r2SCAN on HSE06 geometries predicts that P on Si's site next to P on Si's site in beta-Si3N4 (space group P63/m) (charge +1, spin 1/2, about C1 symmetry, nucleus: N with 1 P at 1.69 Å and 2 Si at 1.72 to 1.76 Å, 1.69 Å from the atom with the most spin) (remark: this charge is never the stable one) has a quadrupolar coupling constant C_Q for nitrogen-14 of -2.67 MHz and a spin density integrated over the atom's Voronoi cell of 0.098 electrons.
r2SCAN on HSE06 geometries predicts that a N-on-O antisite defect in Si₂N₂O (space group No. 36) (charge +1, spin 1, about Cs symmetry, nucleus: N with 3 Si at 1.69 to 1.74 Å, 2.79 Å from the atom with the most spin, mean of 2 alike) (remark: HSE06, which gave the structure, may spread the hole too far) has a quadrupolar coupling constant C_Q for nitrogen-14 of -1.53 MHz and a spin density integrated over the atom's Voronoi cell of 0.062 electrons.
r2SCAN on HSE06 geometries predicts that a N-on-Ga antisite defect in wurtzite GaN (charge -1, spin 1/2, about Cs symmetry, nucleus: N with 3 Ga at 1.85 to 1.86 Å, 2.65 Å from the atom with the most spin) has a quadrupolar coupling constant C_Q for nitrogen-14 of -2.03 MHz and a spin density integrated over the atom's Voronoi cell of 0.063 electrons.
r2SCAN on HSE06 geometries predicts that a vacancy on the N sublattice in 2H-AlN (charge +2, spin 1/2, about C3v symmetry, nucleus: N with 4 Al at 1.83 to 1.92 Å, 1.83 Å from the atom with the most spin, mean of 6 alike) has a quadrupolar coupling constant C_Q for nitrogen-14 of 0.44 MHz and a spin density integrated over the atom's Voronoi cell of 0.020 electrons.